cubic FeZn3 [Pm-3m, cubic] | r2SCAN meta-GGA | colour CIELAB (L*): 75 | colour CIELAB (a*): -1 | colour CIELAB (b*): 1 | colour CIELAB (C*): 1
triclinic Cu2CoTi3(PO4)6 [P1, triclinic] | r2SCAN+U | nearest neighbours (P–O): 1.48 Å | nearest neighbours (Ti–O): 1.86 Å | nearest neighbours (Co–O): 1.98 Å | nearest neighbours (Cu–O): 2.00 Å
cubic WMn5 [F-43m, cubic] | r2SCAN meta-GGA | mean Bader charge (W): -0.02 e | mean Bader charge (Mn): 0.00 e
TiNb3Cr8 [P3m1] | r2SCAN meta-GGA | formation energy: 0.14 eV per atom
orthorhombic DyRuB2 [Pnma, orthorhombic] | r2SCAN meta-GGA | reflectance (450 nm): 42 % | reflectance (550 nm): 52 % | reflectance (633 nm): 52 % | reflectance (650 nm): 51 %
rhombohedral YRh3Si7 [R-3c, rhombohedral] | r2SCAN meta-GGA | states at the Fermi level per eV per atom of its element (Y 4d): 0.089 | states at the Fermi level per eV per atom of its element (Rh 4d): 0.11 | states at the Fermi level per eV per atom of its element (Si 3p): 0.083
K3Y2RhO6 [C2/m] | r2SCAN meta-GGA | hole mass (at 4° from the normal to the bc plane): 8.3 m_e | hole mass (along b): 9.4 m_e | hole mass (at 4° from c): 11 m_e
trigonal RbInVCl6 [P-31c, trigonal] | r2SCAN+U+rVV10 shifted to the HSE06 gap | refractive index at long wavelengths: 1.72 | electronic permittivity: 2.96 | refractive index at 589 nm: 1.76 | birefringence at long wavelengths: 0.046 | birefringence at 589 nm: 0.070 | Abbe number: 19
orthorhombic CaMgTe2 [Pmmn, orthorhombic] | r2SCAN+rVV10 | mean Bader charge (Ca): 1.46 e | mean Bader charge (Mg): 1.65 e | mean Bader charge (Te): -1.56 e
tetragonal YFeSi3 [I4mm, tetragonal] | r2SCAN meta-GGA | electrons per atom (filled shells, Y 4d): 2.3 | band centre from the Fermi level (filled shells, Y 4d): -3.19 eV | electrons per atom (filled shells, Fe 3d): 7.2 | band centre from the Fermi level (filled shells, Fe 3d): -1.78 eV | electrons per atom (filled shells, Si 3p): 2.7 | band centre from the Fermi level (filled shells, Si 3p): -3.89 eV
orthorhombic Y2Rh3Ga9 [Cmcm, orthorhombic] | r2SCAN meta-GGA | resistivity times mean free path along worst axis: 39.0 ×10⁻¹⁶ Ω m²
monoclinic Pd8Pt2Bi [C2/m, monoclinic] | r2SCAN meta-GGA | electrons per atom (filled shells, Pd 4d): 9.3 | band centre from the Fermi level (filled shells, Pd 4d): -2.55 eV | electrons per atom (filled shells, Pt 5d): 9.0 | band centre from the Fermi level (filled shells, Pt 5d): -2.81 eV | electrons per atom (filled shells, Bi 6s): 1.7 | band centre from the Fermi level (filled shells, Bi 6s): -11.61 eV
tetragonal TaCo4Ga3 [I4/mmm, tetragonal] | r2SCAN meta-GGA | states at Fermi level with spin-orbit coupling: 0.28 per eV per atom
monoclinic PbPaVO5 [C2/c, monoclinic] | r2SCAN meta-GGA | mean Bader basin volume (Pb): 23.3 Å³ | mean Bader basin volume (Pa): 15.8 Å³ | mean Bader basin volume (V): 9.8 Å³ | mean Bader basin volume (O): 16.1 Å³
tetragonal MoAgZn2 [P4/mmm, tetragonal] | r2SCAN meta-GGA | reflectance (450 nm): 55 % | reflectance (550 nm): 56 % | reflectance (633 nm): 56 % | reflectance (650 nm): 56 %
CsKZn2Sb2 [P-3m1] | r2SCAN+rVV10 | electron mass (in the ab plane): 0.39 m_e | electron mass (along c): 0.72 m_e